DFT results

* SrCuScS3 (space group Cmcm): r2SCAN + spin-orbit coupling (remark: The undoped crystal's own electrons and holes change the coefficient by 10 μV/K or more up to 10¹⁸ per cm³ at 900 K, and the second set's often at heavier doping and lower temperature too. Those values hang on the gap, and on giving electrons and holes the same relaxation time. r2SCAN usually makes a gap too narrow. HSE06 gives these bands a gap of 1.88 eV) intrinsic thermopower at 600 K with a scattering rate proportional to the density of states -325 μV K⁻¹, intrinsic thermopower at 900 K with a scattering rate proportional to the density of states -317 μV K⁻¹
* BeCdSi2As4 (space group I-4, tetragonal): r2SCAN + spin-orbit coupling intrinsic thermopower at 900 K with a scattering rate proportional to the density of states 151 μV K⁻¹
* AgIn5Se4S4 (space group P-42m, tetragonal): r2SCAN + spin-orbit coupling (remark: The undoped crystal's own electrons and holes change the coefficient by 10 μV/K or more up to 10¹⁸ per cm³ at 600 K and up to 10¹⁹ at 900 K, and the second set's often at heavier doping and lower temperature too. Those values, of which some even have their sign reversed, hang on the gap, and on giving electrons and holes the same relaxation time. r2SCAN usually makes a gap too narrow. HSE06 gives these bands a gap of 1.21 eV) intrinsic thermopower at 600 K with a scattering rate proportional to the density of states -513 μV K⁻¹, intrinsic thermopower at 900 K with a scattering rate proportional to the density of states -333 μV K⁻¹
* rock-salt AgF (space group Fm-3m): r2SCAN + spin-orbit coupling (remark: The undoped crystal's own electrons and holes change the coefficient by 10 μV/K or more up to 10²¹ per cm³ at 300 K, up to 10²¹ at 600 K and up to 10²¹ at 900 K, and the second set's often at heavier doping and lower temperature too. Those values hang on the overlap, and on giving electrons and holes the same relaxation time. r2SCAN can close a real gap. HSE06 gives these bands a gap of 1.31 eV) intrinsic thermopower at room temperature with a scattering rate proportional to the density of states -49 μV K⁻¹, intrinsic thermopower at 600 K with a scattering rate proportional to the density of states -55 μV K⁻¹, intrinsic thermopower at 900 K with a scattering rate proportional to the density of states -58 μV K⁻¹
* CuGa3As2Te2 (space group P-4m2, tetragonal): r2SCAN + spin-orbit coupling (remark: The undoped crystal's own electrons and holes change the coefficient by 10 μV/K or more up to 10¹⁹ per cm³ at 600 K and up to 10¹⁹ at 900 K, and the second set's often at heavier doping and lower temperature too. Those values, of which some even have their sign reversed, hang on the gap, and on giving electrons and holes the same relaxation time. r2SCAN usually makes a gap too narrow. HSE06 gives these bands a gap of 0.80 eV) intrinsic thermopower at room temperature with a scattering rate proportional to the density of states -470 μV K⁻¹, intrinsic thermopower at 600 K with a scattering rate proportional to the density of states -245 μV K⁻¹, intrinsic thermopower at 900 K with a scattering rate proportional to the density of states -182 μV K⁻¹
* Cd2Sn2SbAs3 (space group C2): r2SCAN + spin-orbit coupling (remark: The undoped crystal's own electrons and holes change the coefficient by 10 μV/K or more up to 10¹⁹ per cm³ at 300 K, up to 10¹⁹ at 600 K and up to 10²⁰ at 900 K, and the second set's often at heavier doping and lower temperature too. Those values, of which some even have their sign reversed, hang on the gap, and on giving electrons and holes the same relaxation time. r2SCAN usually makes a gap too narrow. HSE06 gives these bands a gap of 0.11 eV) intrinsic thermopower at room temperature with a scattering rate proportional to the density of states -93 μV K⁻¹, intrinsic thermopower at 600 K with a scattering rate proportional to the density of states -58 μV K⁻¹, intrinsic thermopower at 900 K with a scattering rate proportional to the density of states -44 μV K⁻¹
* Pr2Ti2O5S2 (space group I4/mmm, tetragonal): r2SCAN + spin-orbit coupling (remark: The undoped crystal's own electrons and holes change the coefficient by 10 μV/K or more up to 10¹⁸ per cm³ at 900 K, and the second set's often at heavier doping and lower temperature too. Those values hang on the gap, and on giving electrons and holes the same relaxation time. r2SCAN usually makes a gap too narrow. In the DFT code and without spin-orbit coupling, HSE06 gives these bands a gap of 2.05 eV) intrinsic thermopower at 600 K with a scattering rate proportional to the density of states 358 μV K⁻¹, intrinsic thermopower at 900 K with a scattering rate proportional to the density of states 82 μV K⁻¹
* beta-BaCu4S3: HSE06 + spin-orbit coupling intrinsic thermopower at 600 K with a scattering rate proportional to the density of states -460 μV K⁻¹, intrinsic thermopower at 900 K with a scattering rate proportional to the density of states -330 μV K⁻¹
* Ba2Zn2O2TeSe (space group P3m1, trigonal): HSE06 + spin-orbit coupling intrinsic thermopower at 900 K with a scattering rate proportional to the density of states -548 μV K⁻¹
* GeS (germanium monosulfide) (space group P4/nmm, tetragonal): r2SCAN + spin-orbit coupling (remark: The undoped crystal's own electrons and holes change the coefficient by 10 μV/K or more up to 10¹⁸ per cm³ at 900 K, and the second set's often at heavier doping and lower temperature too. Those values hang on the gap, and on giving electrons and holes the same relaxation time. r2SCAN usually makes a gap too narrow. HSE06 gives these bands a gap of 1.13 eV) intrinsic thermopower at 600 K with a scattering rate proportional to the density of states 540 μV K⁻¹, intrinsic thermopower at 900 K with a scattering rate proportional to the density of states 372 μV K⁻¹
* Ba2PdH4 (space group Pnma): r2SCAN + spin-orbit coupling intrinsic thermopower at 900 K with a scattering rate proportional to the density of states -582 μV K⁻¹
* Ag6Te2Se (space group C2/m, monoclinic): HSE06 + spin-orbit coupling intrinsic thermopower at room temperature with a scattering rate proportional to the density of states -2 μV K⁻¹, intrinsic thermopower at 600 K with a scattering rate proportional to the density of states -116 μV K⁻¹, intrinsic thermopower at 900 K with a scattering rate proportional to the density of states -100 μV K⁻¹
* La2Ag2O2SeS (space group P4mm, tetragonal): r2SCAN + spin-orbit coupling intrinsic thermopower at 900 K with a scattering rate proportional to the density of states -855 μV K⁻¹
* K2Sn2O3 (space group I2_13, cubic): HSE06 + spin-orbit coupling intrinsic thermopower at 900 K with a scattering rate proportional to the density of states 954 μV K⁻¹
* SmCuP2 (space group I4/mmm, tetragonal): r2SCAN + spin-orbit coupling (remark: The undoped crystal's own electrons and holes change the coefficient by 10 μV/K or more up to 10²¹ per cm³ at 300 K, up to 10²¹ at 600 K and up to 10²¹ at 900 K, and the second set's often at heavier doping and lower temperature too. Those values, of which some even have their sign reversed, hang on the overlap, and on giving electrons and holes the same relaxation time. r2SCAN can close a real gap. In the DFT code and without spin-orbit coupling, HSE06 gives these bands no gap) intrinsic thermopower at room temperature with a scattering rate proportional to the density of states -8 μV K⁻¹, intrinsic thermopower at 600 K with a scattering rate proportional to the density of states -20 μV K⁻¹, intrinsic thermopower at 900 K with a scattering rate proportional to the density of states -30 μV K⁻¹
* Ag2CdSnSe2S2 (space group Fmm2, orthorhombic): HSE06 + spin-orbit coupling intrinsic thermopower at 600 K with a scattering rate proportional to the density of states -759 μV K⁻¹, intrinsic thermopower at 900 K with a scattering rate proportional to the density of states -499 μV K⁻¹
* defect chalcopyrite zinc aluminum telluride: r2SCAN + spin-orbit coupling intrinsic thermopower at 900 K with a scattering rate proportional to the density of states -623 μV K⁻¹
* SrCu2SiSe4 (space group I222, orthorhombic): r2SCAN + spin-orbit coupling (remark: The undoped crystal's own electrons and holes change the coefficient by 10 μV/K or more up to 10¹⁸ per cm³ at 900 K, and the second set's often at heavier doping and lower temperature too. Those values hang on the gap, and on giving electrons and holes the same relaxation time. r2SCAN usually makes a gap too narrow. HSE06 gives these bands a gap of 1.31 eV) intrinsic thermopower at room temperature with a scattering rate proportional to the density of states -166 μV K⁻¹, intrinsic thermopower at 600 K with a scattering rate proportional to the density of states -112 μV K⁻¹, intrinsic thermopower at 900 K with a scattering rate proportional to the density of states -88 μV K⁻¹
* Ba2AuAs (space group Fm-3m): HSE06 + spin-orbit coupling intrinsic thermopower at 600 K with a scattering rate proportional to the density of states -550 μV K⁻¹, intrinsic thermopower at 900 K with a scattering rate proportional to the density of states -386 μV K⁻¹
* Pt2Si (diplatinum silicide) (space group P-62m, hexagonal): HSE06 + spin-orbit coupling intrinsic thermopower at room temperature with a scattering rate proportional to the density of states 2 μV K⁻¹, intrinsic thermopower at 600 K with a scattering rate proportional to the density of states 1 μV K⁻¹, intrinsic thermopower at 900 K with a scattering rate proportional to the density of states -4 μV K⁻¹
* Al2SiTe (space group I-42d, tetragonal): r2SCAN + spin-orbit coupling (remark: The undoped crystal's own electrons and holes change the coefficient by 10 μV/K or more up to 10¹⁸ per cm³ at 900 K, and the second set's often at heavier doping and lower temperature too. Those values hang on the gap, and on giving electrons and holes the same relaxation time. r2SCAN usually makes a gap too narrow. HSE06 gives these bands a gap of 1.45 eV) intrinsic thermopower at 600 K with a scattering rate proportional to the density of states 31 μV K⁻¹, intrinsic thermopower at 900 K with a scattering rate proportional to the density of states -102 μV K⁻¹
* arsenopyrite (iron arsenic sulfide): r2SCAN + spin-orbit coupling (remark: The undoped crystal's own electrons and holes change the coefficient by 10 μV/K or more up to 10¹⁸ per cm³ at 600 K and up to 10²⁰ at 900 K, and the second set's often at heavier doping and lower temperature too. Those values, of which some even have their sign reversed, hang on the gap, and on giving electrons and holes the same relaxation time. r2SCAN usually makes a gap too narrow) intrinsic thermopower at 600 K with a scattering rate proportional to the density of states -493 μV K⁻¹, intrinsic thermopower at 900 K with a scattering rate proportional to the density of states -347 μV K⁻¹
* Ag2InGaTe4 (space group I-42m, tetragonal): r2SCAN + spin-orbit coupling (remark: The undoped crystal's own electrons and holes change the coefficient by 10 μV/K or more up to 10¹⁸ per cm³ at 300 K, up to 10¹⁹ at 600 K and up to 10²⁰ at 900 K, and the second set's often at heavier doping and lower temperature too. Those values, of which some even have their sign reversed, hang on the gap, and on giving electrons and holes the same relaxation time. r2SCAN usually makes a gap too narrow. HSE06 gives these bands a gap of 0.43 eV) intrinsic thermopower at room temperature with a scattering rate proportional to the density of states -101 μV K⁻¹, intrinsic thermopower at 600 K with a scattering rate proportional to the density of states -59 μV K⁻¹, intrinsic thermopower at 900 K with a scattering rate proportional to the density of states -48 μV K⁻¹
* rock-salt holmium phosphide: r2SCAN + spin-orbit coupling (remark: The undoped crystal's own electrons and holes change the coefficient by 10 μV/K or more up to 10²⁰ per cm³ at 300 K, up to 10²¹ at 600 K and up to 10²¹ at 900 K, and the second set's often at heavier doping and lower temperature too. Those values, of which some even have their sign reversed, hang on the overlap, and on giving electrons and holes the same relaxation time. r2SCAN can close a real gap. In the DFT code and without spin-orbit coupling, HSE06 gives these bands no gap) intrinsic thermopower at room temperature with a scattering rate proportional to the density of states -5 μV K⁻¹, intrinsic thermopower at 600 K with a scattering rate proportional to the density of states -10 μV K⁻¹, intrinsic thermopower at 900 K with a scattering rate proportional to the density of states -15 μV K⁻¹